{"formula": "K3LaF6", "sg": "P2_1/c", "xc": "r2SCAN meta-GGA", "average volume per atom [Å³ per atom]": 20}